Computed values

| compound | space group | method | calculated minimum direct energy gap [eV] |
|---|---|---|---|
| CaLa2PtO6 | P21/c | DFT-HSE06 | 4.12 |